Computed values

NaLaAg2Zn2 [#8] ([010] axis strained uniaxially by -0.8%) was studied in DFT (PBE), where its volume equals 22.5 Å³ per atom. Ba2FeNbO6 [#123] was studied in CHGNet 0.3.0 (machine-learned potential), where its bulk modulus equals 130 GPa.